Relaxed structures from a DFT study of a Ga dangling bond (backed by three N) near the interface of SiO2 on the polar faces of Al0.25Ga0.75N

They can include metastable forms and reference structures, such as a clean host or a free molecule. Learned potentials proposed many of the starting structures, and made any amorphous part.

A reaction's end (Al20Ga59H7N75O74Si33, net moment 1 μB), relaxed in r2SCAN:
268
Lattice="11.4786 0 0 -0.4415 11.4701 0 0.8757 -0.6175 24.9292" pbc="T T T"
N 2.259 8.838 0.428
N 8.46 7.179 0.475
N 4.581 11.055 0.571
N 9.362 4.154 0.666
N 6.204 4.892 0.732
N 3.256 5.714 0.702
N 0.121 6.444 0.682
N 5.387 7.924 0.666
N 0.993 3.39 0.833
N 10.715 9.56 0.823
N 7.742 10.314 0.813
N 1.83 0.406 0.852
N 10.332 1.133 0.913
N 7.182 1.898 0.852
N 4.089 2.697 0.95
Ga 7.992 5.406 1.237
Ga 1.88 7.028 1.248
Ga 10.254 7.71 1.216
Ga 4.054 9.291 1.199
Ga 6.751 0.078 1.331
Ga 3.698 0.845 1.29
Ga 11.113 4.697 1.319
Ga 7.179 8.509 1.29
Al 1.009 10.06 1.271
Al 0.55 1.653 1.445
Ga 8.968 2.39 1.387
Ga 2.742 3.976 1.417
Al 4.979 6.17 1.362
Al 9.442 10.851 1.41
Ga 5.869 3.166 1.486
N 7.985 5.446 3.223
N 1.926 7.011 3.235
N 10.228 7.718 3.193
N 7.108 8.482 3.237
N 4.057 9.222 3.201
N 1.053 9.98 3.185
N 6.722 0.086 3.281
N 3.676 0.851 3.267
N 0.58 1.644 3.307
N 8.923 2.404 3.329
N 2.759 3.998 3.349
N 11.123 4.689 3.265
N 4.957 6.216 3.262
N 9.394 10.793 3.284
N 5.859 3.204 3.398
Ga 10.731 9.5 3.842
Ga 1.9 0.325 3.863
Ga 10.274 1.123 3.905
Ga 7.159 1.872 3.948
Ga 4.071 2.65 3.931
Ga 0.983 3.436 3.932
Ga 9.343 4.209 3.902
Al 6.268 4.974 3.906
Al 3.213 5.748 3.897
Ga 0.119 6.48 3.856
Ga 8.464 7.219 3.868
Al 5.372 7.986 3.85
Al 2.333 8.757 3.864
Ga 7.61 10.272 3.89
Ga 4.52 11.017 3.901
N 1.879 0.335 5.81
N 10.261 1.115 5.838
N 9.387 4.214 5.848
N 6.264 4.97 5.801
N 3.176 5.757 5.801
N 0.137 6.45 5.831
N 8.461 7.239 5.818
N 5.351 8.024 5.763
N 2.347 8.736 5.788
N 10.714 9.51 5.789
N 7.56 10.308 5.844
N 7.132 1.839 5.883
N 4.056 2.645 5.873
N 0.943 3.444 5.863
N 4.535 11.003 5.87
Ga 0.557 1.622 6.448
Ga 8.922 2.399 6.433
Ga 2.729 3.961 6.447
Al 11.127 4.696 6.431
Al 1.876 6.988 6.415
Ga 10.242 7.734 6.423
Al 4.075 9.249 6.445
Ga 0.999 10.02 6.436
Ga 9.367 10.783 6.413
Al 6.703 0.086 6.455
Ga 3.638 0.838 6.47
Ga 5.837 3.184 6.478
Ga 8.02 5.457 6.493
Ga 4.953 6.244 6.496
Ga 7.116 8.503 6.465
N 6.688 0.108 8.347
N 11.122 4.666 8.313
N 1.879 6.976 8.322
N 9.358 10.776 8.346
N 3.596 0.878 8.435
N 0.582 1.58 8.393
N 8.911 2.388 8.352
N 5.797 3.22 8.435
N 2.759 3.923 8.387
N 7.968 5.428 8.443
N 10.201 7.748 8.364
N 7.067 8.476 8.425
N 4.101 9.221 8.367
N 0.989 10.075 8.4
N 5 6.238 8.493
Ga 10.24 1.108 8.94
Al 4.054 2.672 8.945
Ga 0.064 6.465 8.91
Al 1.865 0.347 9.014
Ga 7.144 1.902 9.005
Ga 0.976 3.399 9.008
Ga 9.356 4.165 9.001
Ga 3.21 5.693 9.042
Ga 2.306 8.769 8.968
Ga 10.679 9.518 9.01
Ga 7.577 10.279 8.959
Ga 4.502 11.03 9.006
Al 6.259 4.941 9.13
Ga 8.439 7.224 9.066
Al 5.365 8.002 9.136
N 4.023 2.696 10.798
N 11.579 6.482 10.824
N 10.233 1.132 10.853
N 7.198 1.905 10.947
N 0.947 3.326 10.948
N 9.377 4.102 10.917
N 2.263 8.725 10.942
N 7.59 10.292 10.875
N 1.867 0.353 10.964
N 3.143 5.732 11.039
N 8.429 7.209 11.005
N 10.665 9.551 10.973
N 4.47 11.011 10.994
N 6.256 4.913 11.095
N 5.301 8.07 11.111
Al 1.801 6.964 11.23
Ga 3.675 0.936 11.369
Ga 9.327 10.839 11.428
Ga 6.713 0.121 11.522
Al 0.486 1.575 11.51
Al 8.948 2.372 11.538
Ga 11.146 4.681 11.486
Ga 5.771 3.068 11.597
Ga 0.957 10.029 11.569
Ga 2.692 3.887 11.666
Ga 8.102 5.393 11.671
Ga 10.226 7.707 11.707
Ga 7.164 8.537 11.658
Al 3.928 9.312 11.698
Ga 4.933 6.221 11.789
O 5.206 2.059 13.09
O 11.689 1.156 13.167
O 9.198 2.151 13.246
H 2.752 3.747 13.184
O 11.398 5.2 13.211
O 6.955 -0.129 13.279
O 3.154 9.572 13.278
O 8.703 5.259 13.379
O 7.628 8.909 13.409
O 0.423 9.779 13.468
O 5.012 6.161 13.622
H 10.973 9.97 13.686
O 9.165 11.059 13.675
Si 10.268 1.173 13.928
Si 7.583 10.402 14
Si 10.108 5.278 14.166
H 0.948 9.909 14.29
Si 5.33 2.268 14.695
O 6.454 3.451 14.894
Si 3.274 9.196 14.853
Si 4.263 6.294 15.042
O 3.331 7.615 15.032
O 10.124 6.617 15.126
O 3.832 2.599 15.23
O 10.267 4.054 15.215
O 3.162 5.115 15.232
O 4.617 9.909 15.303
O 10.618 1.499 15.473
O 5.787 0.994 15.569
O 7.156 10.515 15.559
O 1.255 3.187 15.676
Si 2.798 3.669 15.85
O 1.935 9.62 15.756
Si 11.155 2.97 15.99
O 7.886 5.552 15.98
Si 5.636 10.941 15.99
Si 7.252 4.038 16.177
Si 9.048 6.685 16.321
O 5.252 6.442 16.353
O 8.723 8.28 16.584
O 10.978 9.719 16.672
O 8.29 2.958 16.792
Si 1.048 9.442 17.153
O 6.117 4.199 17.331
O 3.061 3.773 17.424
Si 9.537 9.42 17.421
O 5.336 10.713 17.541
O 10.775 3.079 17.572
Si 5.748 5.72 17.742
O 9.622 6.208 17.763
O 8.633 10.733 17.771
O 1.152 7.985 17.9
Si 9.24 2.961 18.121
O 1.558 10.582 18.204
O 7.067 6.287 18.55
Si 3.232 4.644 18.753
O 4.502 5.658 18.756
O 1.942 5.601 18.935
Si 8.589 5.794 18.95
O 10.006 8.925 18.896
O 9.111 1.6 18.963
Si 5.588 -0.359 19.084
Si 8.614 0.08 19.128
O 8.756 4.182 19.088
O 4.613 0.94 19.195
Si 1.486 7.114 19.264
O 7.063 0.1 19.51
Si 1.815 -0.316 19.728
O 3.488 3.496 19.848
O 2.179 1.248 19.898
O 4.613 9.765 19.85
O 2.703 7.898 19.983
Si 3.657 1.913 20.098
Si 10.12 9.843 20.24
O 11.336 10.888 20.172
O 9.046 6.524 20.31
O 11.708 6.882 20.288
O 8.832 10.785 20.396
Si 3.383 9.165 20.728
O 2.3 10.365 20.788
Si 10.329 7.128 21.094
O 10.251 8.721 21.372
O 4.323 1.934 21.562
O 5.743 -0.251 22.1
O 3.663 8.683 22.261
Si 5.227 1.167 22.629
O 10.168 6.459 22.6
O 6.158 8.629 23.138
O 5.329 4.173 23.223
O 1.551 7.307 23.205
O 11.476 4.245 23.273
O 2.731 4.704 23.318
O 6.436 1.928 23.399
O 10.156 1.91 23.362
O 8.761 4.11 23.356
O 7.401 6.257 23.374
O 8.171 -0.564 23.545
O 1.519 0.883 23.476
O 4.673 6.598 23.514
O 8.744 8.332 23.513
Si 2.677 8.388 23.535
Ga 5.988 10.36 23.522
O 1.966 9.865 23.639
O 10.31 10.36 23.606
Ga 7.002 3.719 23.72
Ga 1.164 5.57 23.657
Si 8.96 6.748 23.658
O 4.101 0.653 23.757
Si 10.183 3.456 23.778
Si 4.182 5.07 23.827
Si 6.14 7.227 23.816
Ga 11.252 0.601 23.863
Si 2.68 -0.057 24.022
Si 8.836 9.856 23.97
H 1.9 2.761 24.736
H 11.539 9.035 24.731
H 8.013 1.256 24.756
H 5.057 2.133 24.867

A reaction's end (Al20Ga59H7N75O74Si33, net moment 1 μB), relaxed in r2SCAN:
268
Lattice="11.4786 0 0 -0.4415 11.4701 0 0.8757 -0.6175 24.9292" pbc="T T T"
N 2.295 8.836 0.43
N 8.492 7.172 0.49
N 4.623 11.06 0.573
N 9.402 4.152 0.674
N 6.242 4.889 0.735
N 3.295 5.712 0.708
N 0.158 6.441 0.694
N 5.422 7.929 0.673
N 1.033 3.39 0.836
N 10.753 9.562 0.833
N 7.784 10.323 0.835
N 1.877 0.412 0.852
N 10.373 1.129 0.92
N 7.225 1.9 0.858
N 4.135 2.692 0.94
Ga 10.293 7.71 1.227
Ga 4.093 9.296 1.204
Ga 6.791 0.082 1.343
Ga 3.743 0.845 1.3
Ga 11.153 4.694 1.331
Ga 8.031 5.401 1.252
Ga 1.92 7.028 1.255
Ga 7.219 8.513 1.303
Al 1.051 10.063 1.272
Al 0.593 1.653 1.45
Ga 9.013 2.389 1.401
Ga 2.786 3.969 1.415
Al 5.021 6.17 1.365
Al 9.485 10.852 1.432
Ga 5.91 3.166 1.493
N 8.038 5.447 3.237
N 1.976 7.012 3.24
N 10.277 7.72 3.203
N 7.164 8.483 3.249
N 4.111 9.226 3.204
N 1.103 9.984 3.187
N 6.777 0.088 3.293
N 3.728 0.853 3.272
N 0.628 1.644 3.312
N 8.977 2.405 3.344
N 2.81 3.994 3.347
N 11.172 4.687 3.275
N 5.012 6.217 3.264
N 9.447 10.795 3.304
N 5.912 3.205 3.404
Ga 1.952 0.329 3.868
Ga 10.328 1.125 3.925
Ga 4.124 2.652 3.938
Ga 1.034 3.435 3.94
Ga 9.396 4.21 3.923
Al 6.322 4.975 3.915
Al 3.267 5.745 3.892
Ga 0.166 6.48 3.863
Ga 8.519 7.221 3.888
Al 5.427 7.987 3.854
Al 2.387 8.761 3.864
Ga 10.785 9.5 3.856
Ga 7.663 10.273 3.91
Ga 4.575 11.02 3.908
Ga 7.212 1.873 3.963
N 1.942 0.343 5.813
N 6.332 4.972 5.811
N 3.242 5.752 5.789
N 0.191 6.449 5.834
N 8.531 7.245 5.844
N 5.422 8.028 5.764
N 2.413 8.742 5.783
N 10.779 9.511 5.804
N 10.324 1.116 5.861
N 7.197 1.839 5.899
N 4.119 2.648 5.877
N 0.999 3.445 5.871
N 9.448 4.216 5.872
N 7.626 10.31 5.867
N 4.603 11.01 5.874
Al 1.939 6.984 6.392
Al 4.146 9.253 6.44
Ga 1.068 10.028 6.438
Ga 9.435 10.783 6.436
Al 6.767 0.088 6.477
Ga 3.703 0.84 6.474
Ga 0.624 1.624 6.468
Ga 8.986 2.401 6.455
Ga 5.9 3.187 6.484
Ga 2.787 3.961 6.451
Al 11.191 4.699 6.452
Ga 8.083 5.463 6.514
Ga 5.013 6.249 6.494
Ga 10.315 7.738 6.455
Ga 7.18 8.504 6.488
N 11.196 4.669 8.341
N 1.95 6.961 8.271
N 4.191 9.226 8.348
N 6.765 0.109 8.375
N 3.675 0.882 8.433
N 0.657 1.577 8.417
N 8.982 2.393 8.379
N 5.868 3.225 8.441
N 2.816 3.917 8.385
N 10.3 7.761 8.411
N 1.078 10.089 8.396
N 9.44 10.777 8.374
N 8.039 5.443 8.477
N 5.068 6.249 8.48
N 7.15 8.477 8.46
Al 4.118 2.675 8.941
Ga 0.188 6.467 8.94
Ga 2.387 8.736 8.924
Al 1.959 0.353 9.04
Ga 10.316 1.11 8.966
Ga 7.21 1.91 9.022
Ga 1.047 3.391 9.032
Ga 9.427 4.173 9.015
Ga 3.267 5.703 9.037
Ga 10.793 9.549 9.029
Ga 7.66 10.283 8.989
Ga 4.563 11.029 9.018
Al 6.31 4.953 9.127
Ga 8.53 7.238 9.092
Al 5.43 8.005 9.14
N 4.09 2.706 10.785
N 2.376 8.688 10.826
N 10.307 1.128 10.879
N 9.445 4.115 10.949
N 0.223 6.481 10.856
N 7.694 10.291 10.912
N 1.975 0.367 10.994
N 7.266 1.916 10.976
N 0.993 3.316 11.004
N 3.23 5.704 10.98
N 10.823 9.596 11.037
N 4.539 11.012 11.014
N 6.31 4.931 11.09
N 8.565 7.239 11.071
N 5.37 8.076 11.137
Ga 11.215 4.7 11.448
Ga 6.789 0.113 11.516
Ga 3.783 0.97 11.463
Al 1.948 6.972 11.512
Ga 9.431 10.838 11.494
Al 0.56 1.533 11.563
Al 9.026 2.368 11.562
Ga 5.822 3.077 11.585
Ga 2.776 3.909 11.646
Ga 8.134 5.399 11.64
Ga 10.388 7.767 11.551
Ga 1.195 10.005 11.588
Ga 7.223 8.546 11.687
Al 3.942 9.313 11.659
Ga 4.954 6.22 11.803
O 5.126 2.018 13.06
O 2.712 9.728 13.119
O 11.728 0.977 13.193
H 2.789 3.772 13.169
O 11.238 7.821 13.216
O 6.951 -0.093 13.285
O 9.327 2.147 13.26
O 11.24 5.322 13.3
H 11.458 6.355 13.308
O 8.556 5.176 13.397
O 7.611 8.908 13.453
O 5 6.096 13.645
O 9.103 11.047 13.766
Si 10.309 1.084 13.966
H 10.743 8.046 14.016
Si 7.525 10.405 14.041
Si 9.879 5.211 14.263
Si 5.221 2.285 14.666
Si 3.003 9.303 14.709
O 6.361 3.454 14.848
O 3.325 7.74 14.815
O 4.362 10.126 14.946
Si 4.166 6.37 14.996
O 3.733 2.693 15.169
O 10.161 3.977 15.217
O 3.02 5.228 15.24
O 9.95 6.564 15.183
O 10.641 1.458 15.508
O 5.675 1.049 15.593
O 6.932 10.459 15.558
O 1.159 3.264 15.682
Si 2.708 3.752 15.827
O 1.834 9.596 15.804
Si 5.399 10.94 15.87
Si 11.088 2.941 16.029
O 7.73 5.557 15.968
Si 7.097 4.042 16.163
O 5.087 6.515 16.372
Si 8.863 6.686 16.372
O 8.569 8.279 16.585
O 10.865 9.643 16.64
O 8.155 2.99 16.787
Si 0.93 9.417 17.152
O 5.94 4.223 17.282
O 2.985 3.796 17.398
Si 9.432 9.412 17.392
O 4.948 10.587 17.374
O 10.645 3.079 17.59
Si 5.586 5.741 17.734
O 8.572 10.76 17.674
O 9.46 6.196 17.79
O 1.045 7.955 17.897
Si 9.097 2.964 18.12
O 1.375 10.561 18.233
O 6.921 6.273 18.55
Si 3.107 4.621 18.761
O 4.369 5.646 18.779
Si 5.374 -0.419 18.92
O 8.939 1.593 18.933
O 1.8 5.558 18.942
O 9.867 8.929 18.878
Si 8.461 0.06 19.017
Si 8.434 5.779 18.983
O 4.45 0.91 19.091
O 8.608 4.168 19.105
O 6.884 0.021 19.227
Si 1.372 7.087 19.258
Si 1.659 -0.36 19.768
O 3.344 3.445 19.829
O 4.449 9.758 19.793
O 2.078 1.187 19.978
O 2.611 7.828 19.98
Si 3.562 1.865 20.079
Si 9.944 9.852 20.222
O 11.164 10.899 20.206
O 8.911 6.506 20.334
O 11.58 6.904 20.27
O 8.629 10.771 20.314
Si 3.266 9.117 20.705
O 2.127 10.263 20.797
Si 10.207 7.134 21.085
O 10.066 8.725 21.351
O 4.349 1.895 21.484
O 5.785 -0.262 22.076
O 3.64 8.657 22.222
Si 5.252 1.158 22.582
O 10.132 6.462 22.588
O 6.152 8.633 23.14
O 5.352 4.175 23.223
O 1.554 7.311 23.224
O 11.489 4.265 23.271
O 2.757 4.704 23.327
O 6.456 1.931 23.353
O 10.198 1.909 23.369
O 8.786 4.101 23.365
O 7.407 6.25 23.386
O 1.549 0.877 23.479
O 4.688 6.602 23.523
Si 2.698 8.379 23.536
Ga 6.02 10.37 23.516
O 8.207 -0.567 23.554
O 8.736 8.325 23.566
O 10.34 10.347 23.605
O 4.129 0.661 23.72
Ga 7.025 3.713 23.719
Ga 1.191 5.569 23.671
Si 8.962 6.74 23.683
O 2.008 9.865 23.652
Si 10.213 3.455 23.785
Si 4.208 5.071 23.836
Si 6.156 7.234 23.825
Ga 11.284 0.59 23.871
Si 2.719 -0.054 24.021
Si 8.868 9.855 23.993
H 1.936 2.761 24.739
H 11.571 9.037 24.741
H 8.065 1.255 24.762
H 5.103 2.118 24.856

A reaction's end (Al20Ga59H7N75O74Si33, net moment 1 μB), relaxed in r2SCAN:
268
Lattice="11.4786 0 0 -0.4415 11.4701 0 0.8757 -0.6175 24.9292" pbc="T T T"
N 2.272 8.833 0.431
N 8.471 7.172 0.481
N 4.596 11.052 0.571
N 9.376 4.149 0.667
N 6.218 4.887 0.731
N 3.271 5.71 0.702
N 0.134 6.439 0.684
N 5.4 7.923 0.667
N 1.007 3.386 0.831
N 10.728 9.557 0.826
N 7.757 10.313 0.822
N 1.848 0.406 0.852
N 10.347 1.127 0.915
N 7.198 1.895 0.852
N 4.105 2.691 0.944
Ga 8.006 5.4 1.242
Ga 1.894 7.024 1.249
Ga 10.268 7.706 1.218
Ga 4.069 9.289 1.2
Ga 6.766 0.076 1.333
Ga 3.715 0.841 1.293
Ga 11.127 4.692 1.32
Ga 7.193 8.507 1.294
Al 1.023 10.058 1.27
Al 0.566 1.65 1.446
Ga 8.984 2.385 1.39
Ga 2.757 3.97 1.411
Al 4.994 6.167 1.36
Al 9.458 10.847 1.417
Ga 5.884 3.163 1.486
N 8.004 5.443 3.227
N 1.944 7.008 3.235
N 10.245 7.716 3.195
N 7.128 8.479 3.24
N 4.077 9.22 3.201
N 1.07 9.979 3.184
N 6.743 0.083 3.283
N 3.695 0.849 3.269
N 0.598 1.64 3.308
N 8.942 2.401 3.332
N 2.777 3.994 3.343
N 11.14 4.685 3.264
N 4.977 6.213 3.259
N 9.414 10.789 3.29
N 5.879 3.201 3.397
Al 5.392 7.982 3.85
Ga 10.751 9.496 3.847
Ga 1.919 0.322 3.865
Ga 10.293 1.12 3.909
Ga 4.09 2.65 3.929
Ga 1.002 3.434 3.931
Ga 9.362 4.205 3.907
Al 6.287 4.971 3.906
Al 3.233 5.744 3.89
Ga 0.134 6.476 3.854
Ga 8.484 7.217 3.875
Al 2.352 8.755 3.861
Ga 7.63 10.269 3.896
Ga 4.542 11.014 3.9
Ga 7.178 1.869 3.95
N 1.902 0.332 5.813
N 10.282 1.11 5.843
N 6.287 4.968 5.801
N 3.2 5.753 5.789
N 0.153 6.446 5.825
N 8.487 7.24 5.827
N 5.378 8.022 5.761
N 2.371 8.736 5.784
N 10.739 9.505 5.796
N 7.155 1.835 5.886
N 4.078 2.647 5.869
N 0.963 3.444 5.861
N 9.409 4.211 5.854
N 7.586 10.305 5.85
N 4.563 11.002 5.868
Ga 0.578 1.623 6.445
Ga 8.945 2.395 6.438
Ga 2.75 3.962 6.447
Al 11.149 4.696 6.437
Al 1.895 6.981 6.398
Ga 10.269 7.729 6.437
Al 4.103 9.247 6.437
Ga 1.024 10.017 6.439
Ga 9.392 10.778 6.421
Al 6.729 0.083 6.463
Ga 3.667 0.839 6.459
Ga 5.861 3.183 6.475
Ga 8.042 5.456 6.496
Ga 4.972 6.243 6.494
Ga 7.139 8.502 6.474
N 11.147 4.667 8.32
N 1.897 6.962 8.285
N 6.721 0.104 8.358
N 3.634 0.883 8.419
N 0.605 1.58 8.389
N 8.938 2.381 8.358
N 5.825 3.219 8.432
N 2.779 3.924 8.384
N 7.991 5.43 8.447
N 10.235 7.747 8.383
N 7.097 8.477 8.437
N 4.136 9.221 8.352
N 1.024 10.073 8.414
N 9.39 10.769 8.357
N 5.019 6.242 8.486
Al 4.079 2.678 8.934
Ga 0.111 6.464 8.94
Ga 2.347 8.727 8.937
Al 1.907 0.364 8.984
Ga 10.268 1.099 8.952
Ga 7.17 1.902 9.01
Ga 0.999 3.396 9.009
Ga 9.379 4.164 8.995
Ga 10.708 9.516 9.018
Ga 7.613 10.277 8.981
Ga 4.526 11.027 9.002
Al 6.274 4.945 9.12
Ga 3.219 5.705 9.05
Ga 8.467 7.224 9.075
Al 5.388 8.002 9.136
N 4.048 2.706 10.785
N 0.14 6.469 10.842
N 1.922 0.377 10.936
N 10.263 1.117 10.86
N 9.391 4.101 10.913
N 2.324 8.693 10.877
N 7.642 10.287 10.898
N 7.226 1.906 10.96
N 0.963 3.313 10.961
N 3.169 5.735 11.007
N 8.456 7.213 11.018
N 10.73 9.554 11.033
N 4.497 11.014 10.993
N 6.268 4.915 11.084
N 5.317 8.076 11.122
Ga 3.73 0.957 11.394
Al 1.83 6.964 11.444
Ga 1.065 10.03 11.363
Ga 6.748 0.112 11.513
Al 0.513 1.551 11.52
Al 8.986 2.366 11.541
Ga 11.156 4.676 11.453
Ga 9.374 10.834 11.515
Ga 5.792 3.071 11.587
Ga 2.723 3.907 11.639
Ga 8.103 5.39 11.646
Ga 10.265 7.699 11.723
Ga 7.179 8.535 11.671
Al 3.93 9.323 11.69
Ga 4.937 6.218 11.774
O 5.161 2.051 13.071
O 11.729 1.013 13.155
O 9.305 2.163 13.239
H 2.749 3.788 13.165
O 1.489 6.921 13.217
O 2.984 9.617 13.221
O 6.922 -0.112 13.281
O 11.299 5.125 13.252
O 8.607 5.185 13.381
H 0.799 6.157 13.411
O 7.572 8.91 13.434
O 5.004 6.153 13.623
O 9.109 11.064 13.662
Si 10.311 1.113 13.926
H 2.109 7.094 13.968
Si 7.542 10.41 14.008
Si 9.98 5.212 14.196
Si 5.276 2.277 14.678
Si 3.167 9.268 14.809
O 6.419 3.441 14.879
O 3.302 7.652 14.934
Si 4.261 6.326 15.036
O 10.056 6.576 15.111
O 3.783 2.657 15.194
O 3.114 5.182 15.247
O 4.565 9.941 15.161
O 10.175 4.014 15.253
O 10.653 1.473 15.467
O 5.702 1.007 15.571
O 7.087 10.529 15.562
O 1.202 3.258 15.669
Si 2.755 3.714 15.842
O 1.941 9.611 15.83
Si 5.55 10.94 15.947
Si 11.117 2.954 16.002
O 7.832 5.548 15.977
Si 7.197 4.033 16.172
Si 8.997 6.681 16.323
O 5.205 6.5 16.368
O 8.687 8.274 16.578
O 10.948 9.707 16.691
O 8.222 2.952 16.807
Si 1.015 9.446 17.172
O 6.041 4.218 17.3
O 3.027 3.789 17.413
Si 9.508 9.414 17.415
O 5.18 10.661 17.478
O 10.723 3.048 17.58
Si 5.7 5.735 17.744
O 8.607 10.733 17.744
O 9.575 6.196 17.759
O 1.114 7.979 17.915
Si 9.184 2.948 18.127
O 1.498 10.581 18.244
O 7.026 6.28 18.551
Si 3.189 4.64 18.758
O 4.456 5.66 18.759
O 1.896 5.591 18.942
O 9.947 8.918 18.901
Si 5.501 -0.382 19.025
O 9.044 1.589 18.967
Si 8.548 5.785 18.953
Si 8.554 0.063 19.095
O 8.71 4.174 19.091
O 4.545 0.929 19.158
Si 1.447 7.108 19.273
O 6.99 0.069 19.405
Si 1.753 -0.328 19.768
O 3.441 3.48 19.838
O 4.546 9.764 19.834
O 2.137 1.231 19.954
O 2.669 7.874 19.999
Si 3.621 1.898 20.098
Si 10.051 9.84 20.242
O 11.267 10.89 20.203
O 9.007 6.511 20.313
O 11.667 6.884 20.294
O 8.749 10.77 20.377
Si 3.337 9.153 20.733
O 2.234 10.333 20.817
Si 10.288 7.125 21.095
O 10.185 8.716 21.373
O 4.342 1.926 21.536
O 5.763 -0.255 22.089
O 3.659 8.678 22.259
Si 5.24 1.161 22.613
O 10.153 6.453 22.599
O 6.16 8.627 23.135
O 5.34 4.173 23.219
O 1.555 7.304 23.212
O 11.482 4.246 23.271
O 2.742 4.7 23.319
O 6.445 1.927 23.387
O 10.171 1.905 23.364
O 8.771 4.104 23.357
O 7.402 6.249 23.378
O 1.53 0.877 23.477
O 4.678 6.598 23.516
O 8.74 8.324 23.535
Si 2.684 8.381 23.541
Ga 6 10.359 23.518
O 8.184 -0.569 23.55
O 10.321 10.351 23.607
O 4.111 0.649 23.739
Ga 7.011 3.715 23.718
Ga 1.175 5.565 23.66
Si 8.96 6.739 23.669
O 1.975 9.86 23.652
Si 10.194 3.451 23.779
Si 4.192 5.068 23.828
Si 6.146 7.227 23.818
Ga 11.264 0.592 23.865
Si 2.693 -0.06 24.021
Si 8.848 9.851 23.979
H 1.911 2.755 24.734
H 11.55 9.032 24.734
H 8.032 1.252 24.756
H 5.074 2.122 24.861
